At the r²SCAN level, Rh₂FeAl (space group P4/mmm, No. 123) shows a maximum local moment m_max of 3.40 Bohr magnetons, a μ_0M_s of 0.00 T, an absolute DOS spin polarization at E_F of 0.00 % and an E(lowest non-FM order) − E(FM) of -47 meV per magnetic atom.
At the r2SCAN+rVV10 level, Ti2MoAs5 (space group P-6m2) shows an atomic volume of 19.3 Å^3/atom.
At the r²SCAN level, a (100) slab of LuCo₄Ge₂ (space group P4₂/mnm, No. 136) shows a γ_surf of 1.82 J/m^2.
According to r2SCAN+rVV10, Ga₃Bi₅ (space group Pmn2₁, No. 31) has an enthalpy of formation of 0.03 eV per atom.
According to r2SCAN+rVV10, Ni2Sb2Te5 (space group R-3m) has a mass density of 7.17 g cm⁻³, an energy relative to the most stable decomposition products of 69 meV per atom, a cohesive energy of 3.25 eV per atom and a DOS at the Fermi level of 0.30 per eV per atom.
According to UppASD on a fit to orders in HSE06, Ca₂CuFeO₃S (space group P4/nmm, No. 129) has a T_N used for spin dynamics of 474 K, a frequency of the highest-energy spin-wave excitations at room temperature of 18.4 THz and a line width Δν of the topmost magnon mode at room temperature of 1.9 THz.
At the r²SCAN level, Mo₄CP₂ (space group Pbam, No. 55) shows a magnetic moment of 0.00 μB/atom.
According to r²SCAN, Cu3Ti2TaO8 (space group P2/m) has a shear modulus G of 32 GPa and an E-modulus of 89 GPa.
According to r²SCAN, NbWCo₂ (space group Fm3̄m, No. 225) has an enthalpy of formation of 0.06 eV per atom.
At the r²SCAN level, NiPd₃Au₆ (space group C2/m, No. 12) (remark: the magnetic order is undecided) shows a magnetic moment of 0.00 μB/atom.
At the r2SCAN+rVV10 level, Ge₂TaSe₄ (space group P1, No. 1) shows a maximum local moment m_max of 0.29 Bohr magnetons, a μ_0M_s of 0.00 T, an absolute DOS spin polarization at E_F of 0.00 % and an E(lowest non-FM order) − E(FM) of -9 meV per magnetic atom.
According to r2SCAN+rVV10, Lu₂Cu₂MgS₅ (space group Cmcm, No. 63) has an enthalpy of formation of -1.53 eV per atom.
According to r²SCAN, Mn₂PtAl (space group I4̄m2, No. 119) has an enthalpy of formation of -0.63 eV per atom.
According to r2SCAN+rVV10, Fe₂SiO₃Se (space group Pbam, No. 55) has a maximum local moment m_max of 3.10 Bohr magnetons, a μ_0M_s of 0.00 T and an E(lowest non-FM order) − E(FM) of -52 meV per magnetic atom.
According to r²SCAN, Th₂PaGa₂P₂ (space group R3̄m, No. 166) has a bulk elastic modulus of 108 GPa.
According to r2SCAN+rVV10, MgRu₂Se₅ (space group Pmn2₁, No. 31) has an enthalpy of formation of -0.72 eV per atom.
At the r²SCAN level, a (110) slab of Zr₂TaNb₂Mn₆Fe₂Al₂ (space group I4̄, No. 82) shows a γ_surf of 2.22 J/m^2.
At the r²SCAN level, ZrCo₃Ge₃ (space group Cmmm, No. 65) shows an enthalpy of formation of -0.28 eV per atom.
At the r²SCAN level, Li₂CoNi₆Ga₃ (space group I4/mmm, No. 139) shows an enthalpy of formation of -0.27 eV per atom.
At the r2SCAN+rVV10 level, NiCo3S4 (space group P-3m1) shows a maximum local moment m_max of 1.29 Bohr magnetons, a μ_0M_s of 0.21 T, an absolute DOS spin polarization at E_F of 49 % and an E(lowest non-FM order) − E(FM) of -78.7 meV per magnetic atom.
According to r2SCAN+rVV10, Cs₁₂CrAs₁₄O₄I₄ (space group P1, No. 1) (spin-restricted) has an enthalpy of formation of -1.10 eV per atom.
At the r2SCAN+rVV10 level, Au₅SbS₄ (space group P4/mmm, No. 123) shows an enthalpy of formation of 0.02 eV per atom.
At the r²SCAN level, Co2ZnAl (space group Fm-3m) shows a mass density of 7.60 g cm⁻³, a cohesive energy of 3.83 eV per atom and a DOS at the Fermi level of 0.31 per eV per atom.
At the r²SCAN level, CrFeP2 (space group Pmn21) shows a mass density of 5.71 g cm⁻³, an energy relative to the most stable decomposition products of 55 meV per atom, a cohesive energy of 4.19 eV per atom and a DOS at the Fermi level of 0.33 per eV per atom.
According to r²SCAN, PrZn₃WN₅ (space group P2₁, No. 4) has an atomic volume of 13.6 Å^3/atom.
At the r²SCAN level, a (311) slab of LiAlCr₄S₈ (space group F4̄3m, No. 216) shows a γ_surf of 0.73 J/m^2.
At the HSE06 level, SrLaCu₂O₄ (space group Pmma, No. 51) shows a theoretical minimum direct energy gap of 2.80 eV, a mass density of 5.76 g cm⁻³ and an energy relative to the most stable decomposition products of 73 meV per atom.
At the r²SCAN level, CuHgF₇ (space group P1̄, No. 2) shows a theoretical energy gap of 0.11 eV.
At the r2SCAN+rVV10 level, ScAs3S6 (space group P1) shows a magnetic moment of 0.00 μB/atom.
According to r²SCAN, Ni₃Pd₁₁Sb₂ (space group C2/m, No. 12) has an atomic volume of 14.8 Å^3/atom.
According to r²SCAN, MnFeCoSi (space group F-43m) has an atomic volume of 10.8 Å^3/atom.
According to r2SCAN+U, Li₃Ni₂RuO₆ (space group Fddd, No. 70) has a mass density of 5.15 g cm⁻³ and an energy relative to the most stable decomposition products of -3 meV per atom.